First-principles data

GGA-PBE run on rhombohedral BaO3Ti (R3m, rhombohedral), (0001) in-plane biaxial strain of +1.6% finished: calculated band gap E_g = 2.69 eV [experimental value: unstrained BaO3Ti (tetragonal, P4mm): band gap = 3.2 eV]
PBE0@PBE run on BLiO4Si (I-4, tetragonal) finished: calculated band gap E_g = 9.26 eV
r²SCAN run on ZnGa2SiO6 (P4/mmm) finished: calculated band gap E_g = 0.00 eV
GGA-PBEsol run on As2BGa (R3m, rhombohedral) finished: calculated band gap E_g = 0.42 eV
GGA-PBEsol run on GeSi2N4 (Imma), +3.38% shear strain between [010] and [001] finished: calculated band gap E_g = 1.73 eV
HSE run on cuprite-type Ag2O finished: calculated band gap E_g = 1.20 eV [experimental value: band gap = 1.4 eV]
GGA-PBEsol run on CdF4Mg (Cmmm, orthorhombic), (010) in-plane biaxial strain of -1.5% finished: calculated band gap E_g = 4.19 eV
B3LYP run on O6Pb2SnTi (P4mm, tetragonal) finished: calculated band gap E_g = 3.27 eV
PBEsol+D3 run on BiKO2 (R-3m, rhombohedral), pressure: 10 GPa finished: calculated band gap E_g = 0.88 eV
PBE+D4 run on AsCaCdI (Pmm2, orthorhombic), +3% axial strain in the [001] direction finished: calculated band gap E_g = 1.01 eV
LDA run on PtS4Zr (P2/m, monoclinic), -1% axial strain in the [010] direction finished: calculated band gap E_g = 0.49 eV
GW (G0W0@PBE) run on AlNbO4 (P-4m2, tetragonal), pressure: 2 GPa finished: calculated band gap E_g = 3.50 eV